{"formula": "PtIr (11-20) surface", "sg": "R-3m, rhombohedral", "case": "8.2 Å thick", "xc": "GGA-PBE", "electron work function [eV]": 5.17}
{"formula": "Ti2V2CN (100) surface", "sg": "C2/m, monoclinic", "case": "10.2 Å thick", "xc": "r²SCAN", "electron work function [eV]": 3.72}
{"formula": "MnSe", "case": "(001) film, about 10 Å thick, with Fe for the outermost Mn", "xc": "DFT-LDA", "electron work function [eV]": 4.80}
{"formula": "chromium tetraboride (110) surface", "sg": "Immm, orthorhombic", "case": "9.6 Å thick", "xc": "r2SCAN+rVV10", "remark": "doubtful", "electron work function [eV]": 5.39}